[r2SCAN+rVV10] LaRhBi2 [P4/nmm, No. 129]: ⟨q_Bader⟩(La) = 1.48 e, ⟨q_Bader⟩(Rh) = -0.71 e, ⟨q_Bader⟩(Bi) = -0.39 e
[r2SCAN+SOC] MoPt6Ga [P4/mmm, No. 123]: MCA constant = -0.20 MJ/m³, anisotropy energy E_ani = -0.15 meV per magnetic atom, spin magnetization μ₀M = 0.11 T